Calculated properties

compound, space group, system, theory, remark, result
the gas-phase ligand exchange AlH(CH3)Cl + SiH4 → AlH2Cl + SiH3CH3, -, -, transition-state theory with Eckart tunneling on PW6B95-D3(BJ)//ωB97X-D3(BJ), not checked against measurements, "log10 rate constant (cm3 molecule-1 s-1, 100 °C, high-P limit) -27.4; log10 rate constant (cm3 molecule-1 s-1, 200 °C, high-P limit) -24.6; log10 rate constant (cm3 molecule-1 s-1, 300 °C, high-P limit) -22.7; log10 rate constant (cm3 molecule-1 s-1, 400 °C, high-P limit) -21.3"
"In-Ga-Zn oxide (amorphous, 1:2:1 metal atomic ratio)", -, "Zn atom (bonded to 5 O; 3.62 Å from the defect) at an O vacancy (charge 0; the missing O was bonded to 1 In and 2 Ga; nearest metals Ga at 1.6 Å, Ga at 1.6 Å, In at 2.9 Å, Ga at 3.1 Å and Zn at 3.1 Å)", r²SCAN, such values missed their lab check; a learned potential made the glass, QCC C_Q for Zn-67 -22.3 MHz; electric field gradient asymmetry parameter 0.32
α-cristobalite SiO2(101) with 4.9 single silanols per nm², -, "reaction Si-O-H* + LaCp3 → Si-O-La(C5H5)2* + CpH (next cycle's ligand exchange; following O-H* + SiCl4 → O-SiCl3* + HCl and then O-SiCl3* + H2O → O-SiCl2(OH)* + HCl and then O-SiCl2(OH)* + H2O → O-SiCl(OH)2* + HCl and then O-SiCl(OH)2* + H2O → O-Si(OH)3* + HCl; the grafted Si is bonded to one O of the surface), 1.63 nm² cell", HSE06-D3(BJ)//r²SCAN+rVV10 with a ωB97M-V cluster correction, "r2SCAN+rVV10 missed its lab check on barriers; the path ends above the lowest product, and the step's own rise may be far lower", overall energy barrier including desorption (largest rise from any state to a subsequent one) 1.08 eV
aqueous Si-Si bond oxidation reaction Si(SiH3)2(OH)-SiH3 + H2O2 (cluster model of silicon), -, "pathway other than the lowest located, oxidation via two or more elementary steps, 4 additional waters treated explicitly, 1 molar etchant", ωB97M-V/C-PCM//B3LYP-D4, this method missed its lab check, Δ‡G at 25 °C (greatest increase from the reactants or any preceding local minimum) 92.3 kJ mol⁻¹
α-aluminum oxide, -, "substitutional fluorine impurity at the oxygen site neighboring a substitutional carbon impurity at the aluminum site, charge +1, spin 1/2, about C1 symmetry, nucleus: O with 1 C at 1.39 Å and 3 Al at 1.97 to 2.19 Å, 1.39 Å from the atom with the most spin", HSE, -, isotropic hyperfine interaction with the oxygen-17 nucleus -14.7 MHz; anisotropic ¹⁷O hyperfine coupling constant b (A∥ = a + 2b) -13.9 MHz; CQ(¹⁷O) -8.97 MHz; asymmetry parameter η 0.23; net spin within the atom's Voronoi cell 0.068 electrons; atomic s spin population ρs (PAW sphere) 0.002 electrons
hydroxyl-covered wurtzite-type ZnO(0001) bearing 5.6 bridge-bonded OH groups per square nanometer, -, "Zn atom (in CH3Zn; bonded to C, and to 2 O of the surface) of the adsorbed product of the step O-H* + ZnMe2 → O-ZnMe* + CH4, θ = 0.92 nm⁻²", HSE06 ΔSCF on r²SCAN+rVV10 geometries, "its lab check passed, but had no case like this; the slab has an unscreened polarization field; the slab's own field lowers the top's lines by roughly 0.2 eV against the substrate's; the product may have lower forms", zinc 2p3/2 core-electron binding energy shift (ΔCEBE) from the same level in the substrate 0.86 eV
O2 adsorbed on Ru(0001) precovered with 1.9 Me-amd per nm², -, "1.59 nm² cell, Me-amd: N,N'-dimethylacetamidinate", r²SCAN+rVV10//rev-vdW-DF2, "the same calculation in rev-vdW-DF2 missed its lab check on clean surfaces; an adsorbed state may be short-lived; only a state on top of the layer, and a chemisorbed one may have been missed", adsorption energy (negative values indicate binding) -0.31 eV
Cl-covered Ge(111), -, "reaction BH3(g) + Cl* → BH2* + HCl(g) (exchange with a surface group; the two bonds swap partners) at a surface Ge atom, 1.25 nm² cell", r²SCAN+rVV10, -, d(B–Ge) at the TS (bond formed) 2.26 angstrom; d(H–Cl) at the TS (bond formed) 1.86 angstrom; d(B–H) at the TS (bond cleaved) 1.40 angstrom; d(Ge–Cl) at the TS (bond cleaved) 2.89 angstrom; minimum possible magnitude of the imaginary frequency at the saddle point 824 1/cm
the gas-phase dissociative ionization e⁻ + Ru(CO)(tBu-dad) → Ru(CO) + tBu-dad⁺ + 2 e⁻, -, "tBu-dad: 1,4-di-tert-butyl-1,4-diazabutadiene", PBE0-D3(BJ)//ωB97X-D3(BJ), not checked against measurements; a ground state's spin is unsure, thermodynamic threshold energy at 0 K 10.89 eV
RuSi, Pm-3m, "K migration by the vacancy mechanism, on Si's site, paired with a vacancy of Si", RPBE on r²SCAN geometries, not checked against measurements; activation energies built on it missed their lab check, "migration barrier in all three dimensions 1.46 eV; highest transition-state energy among the impurity hops, referenced to the ground-state impurity–vacancy complex 1.19 eV"
PdSi, Pnma, "free-standing 1.68 nm thick (100) film, 24 atomic layers, both faces Si-terminated and cut 0.97 Å above the next Pd layer", r²SCAN, -, Fermi-level DOS per atom 0.371 states/(eV atom)
zircon (ZrSiO4), -, "oxygen divacancy, charge +1, spin 1/2, about C2v symmetry, nucleus: Zr with 7 O at 2.05 to 2.25 Å, 3.7 Å from the atom with the most spin, mean of 2 alike", HSE, not checked against measurements, CQ(⁹¹Zr) -50.5 MHz; asymmetry parameter η 0.23
the reaction CHCHCHC* → CCHCHC* + H* on Si-terminated hexagonal MoSi2(10-11), -, -, harmonic transition-state theory on rev-vdW-DF2, this method missed its lab check on barriers; the surface itself rearranges; a much lower path may exist, "log10 of the forward rate coefficient in s⁻¹ at 200 °C 4.1; log10 of the forward rate coefficient in s⁻¹ at 300 °C 5.8; log10 of the forward rate coefficient in s⁻¹ at 400 °C 7.0; log₁₀(k_−1/s⁻¹), reverse step, per site with θ = 1 for each reacting adsorbate, T = 300 °C 5.9"
clean Ir(111) surface, -, "band of the bend of IrH bonded to 9 Ir (the lower in wavenumber of 2 such; one mode per cell) at the reacting site before the step Me* + H* → CH4 (earlier: CH4 dissociates at a bond to H), supercell cross-section 1.0 nm²", r²SCAN+rVV10, not checked against measurements, infrared band strength per cell for out-of-plane polarisation 0.0 km/mol
"indium gallium oxide (amorphous, 1 In per 5 Ga)", -, "O atom (bonded to 3 Ga; 3.76 Å from the defect) at interstitial H (charge +1; as a hydroxyl; nearest metals Ga at 2.5 Å, In at 2.6 Å, Ga at 2.6 Å, In at 2.6 Å and Ga at 2.7 Å)", r²SCAN, such values missed their lab check; a learned potential made the glass, ¹⁷O quadrupole coupling constant (C_Q) 6.74 MHz; electric field gradient asymmetry parameter 0.08
H2O adsorbate on Mo(110) precovered with acetylacetonate (acac) at an areal density of 2.3 nm⁻², -, "1.75 nm² cell, acac: acetylacetonate", rev-vdW-DF2, the layer has a lower arrangement that the search missed, Bader charge on the adsorbate (net) 0.01 e; Δφ on adsorption -0.12 eV; highest harmonic vibrational frequency of the adsorbate 3609 1/cm